Calculated properties

Formula & Space group & System & Functional & Result \\
\hline
orthorhombic AgAlO$_{2}$ (silver aluminate) & #33 & (210) slab & r2SCAN meta-GGA & surface energy 1.30 J/m² \\
orthorhombic Eu$_{2}$MoO$_{4}$ & #61 & - & r²SCAN+U & volume 14.4 Å³ per atom \\
filled skutterudite Fe$_{4}$Sb$_{12}$Tl & - & - & r2SCAN meta-GGA & volume 23.4 Å³ per atom \\
Y2NbO5 & P-1 & - & r2SCAN meta-GGA & volume 13.4 Å³ per atom \\
rhombohedral BiO$_{6}$Sc$_{3}$ & #166 & - & r²SCAN+rVV10 & volume 12.6 Å³ per atom \\
orthorhombic BaC$_{2}$Ni$_{2}$ & #65 & - & r2SCAN meta-GGA & volume 17.1 Å³ per atom \\
rhombohedral Ba$_{3}$IrO$_{6}$ & #148 & - & r2SCAN meta-GGA & shear modulus 32 GPa; Young's modulus 85 GPa \\
rhombohedral B$_{6}$W$_{2}$Zr & #166 & - & DFT (PBEsol) & density 10.32 g/cm³; energy above competing phases 21 meV/atom; states at Fermi level 0.26 per eV per atom \\
monoclinic O$_{7}$Si$_{2}$Ti$_{2}$ & #12 & - & r²SCAN+U & magnetic moment 0.00 μB per atom \\
PrZn3MnN4 & P-1 & - & r2SCAN meta-GGA & volume 12.5 Å³ per atom \\
orthorhombic GaNO$_{4}$Sn & #31 & - & r²SCAN+rVV10 & magnetic moment 0.00 μB per atom \\
tetragonal N$_{2}$RhSr & #123 & - & r2SCAN meta-GGA & magnetic moment 0.00 μB per atom \\